DFT results

When SrSc2O4 [Cmcm] is calculated with DFT-HSE06, the theoretical least direct gap is 4.58 eV.
When TiVF6 [Fm-3m] is calculated with PBE0, the theoretical least direct gap is 2.56 eV and the density is 2.93 g/cm³.
When perovskite KTiO2F is calculated with DFT-HSE06, the theoretical least direct gap is 3.23 eV.
We ran DFT-PBE on c-Zr3N4 [I-43d] and found that its theoretical least direct gap is 0.70 eV. Experimentally, Zr3N4 (I-43d) has a band gap of 1.6 eV (cubic (c-Zr3N4)).